Calculated properties

PBEsol gives GeSiO4 (space group C2221) (+2% uniaxial strain along [001], other dimensions held) a theoretical energy band gap of 4.16 eV.